Calculated properties

formula & symmetry & system & expt. & theory & CBM effective mass [mₑ] \\
\hline
Cd4Mg3ZnTe8 & I-4m2 & - & - & mBJ & 0.19 \\
Cd2ZnS2Se & #44 & - & - & GGA-PBE & 0.10 \\
SnO (tin monoxide) & #31 & uniaxial strain ∥ [001]: +1% & - & rSCAN & 0.32 \\
ordered Sb2S1.5Se1.5 & #6 & uniaxial strain ∥ [010]: -0.5% & - & PBE+D3(BJ) & 0.46 \\
MgZnSiGeO6 & #146 & uniaxial strain ∥ [0001]: -0.5% & - & RPBE & 0.33 \\
HfPtS2Se2 & #6 & - & - & GGA-PBEsol & 0.49 \\
InAlSb2 & P3m1 & - & - & r²SCAN & 0.05 \\
PbCdSSe & #160 & external pressure of 1 GPa & - & r2SCAN+D3(BJ) & 0.22 \\
ZnS (zinc sulphide) & #156 & -3.6% strain along [0001], no Poisson relaxation & unstrained ZnS (phase not stated): electron mass 0.28 m_e (at Γ) & RPBE & 0.20 \\
Sr2ZrTiO6 & P4mm & at 2 GPa & - & PW91+U & 0.65 \\
LaScO3 & P3m1 & - & - & GGA-PBEsol & 1.02 \\
Sn2Pb2SSe3 & #6 & - & - & rev-vdW-DF2 & 0.19 \\